Calculated properties

crystal; symmetry; functional; calculated bandgap [eV]; observed
vanadium pentoxide (V2O5); Cc, No. 9; GW (G0W0 from r2SCAN); 3.04; V2O5 (Pmmn): band gap = 2.24 eV (single crystal, semiconducting state)
Sr3PoO6; P2_1/c, No. 14; HSE06; 3.49; -
WPt9Zn2; P4/mmm, No. 123; r2SCAN; 0.00; -
Ba3CeMn2O9; P-3m1, No. 164; HSE06; 2.98; -
BaFe2(P2O7)F2; Pmmn, No. 59; HSE06; 4.14; -
CuUF6; P-1, No. 2; HSE06; 2.07; -
K2Na2TeS; P4mm, No. 99; HSE06; 2.85; -
C2H6KNO4S2; P21/c; r2SCAN+rVV10; 6.10; -
SrNi2BiSb; P2_1/m, No. 11; HSE06; 0.00; -
Ca2WO5; Pnma, No. 62; HSE06; 4.15; -
vanadium tetrachloride (VCl4); P-1, No. 2; r2SCAN+U+rVV10; 0.70; -
Hf3CuAl3Ge2; P-62m, No. 189; r2SCAN; 0.00; -